Computed values

| crystal | symmetry | functional | highest linear electro-optical (Pockels) coefficient [pm/V] | maximum electro-optic figure of merit n³r [pm/V] | maximum n³r/ε with ε along the applied field [pm/V] |
|---|---|---|---|---|---|
| gallium aluminum oxide (GaAlO3) | No. 155 | r²SCAN | 0.17 | 1.11 | 0.10 |